Simulation summary

Crystal & Space group & Functional & Mean Bader atomic volume of iron [Å³] & Mean Bader atomic volume of cobalt [Å³] & Mean Bader atomic volume of platinum [Å³] \\
\hline
FeCo2Pt & I-4m2 & r2SCAN & 10.2 & 10.8 & 17.8 \\